Compound, Case, Method, Remark, log10 of the ratio of the uptake rate on W(110) to that on SiO2 at 150 °C, log10 of the ratio of the uptake rate on W(110) to that on SiO2 at 250 °C, log10 of the ratio of the uptake rate on W(110) to that on SiO2 at 350 °C
bare W(110) versus amorphous SiO2 with 4.1 OH per nm², "initial uptake of tetrakis(dimethylamido)zirconium after the inhibitor acetylacetone (enol) (100 Pa; a layer with a one-molecule gap in each cell wherever it stays), precursor at 10 Pa", transition-state theory on r2SCAN+rVV10 (no better than guessing on published processes), "this method missed its lab check on sticking probabilities; first steps on ideal surfaces, not a film's selectivity; one patch of a glass that a learned potential made; the slab has a lower form; this approach missed its lab check on selectivity; uptake on SiO2 may be too high; uptake on W(110) is rough", -2.5, -4.1, -5.2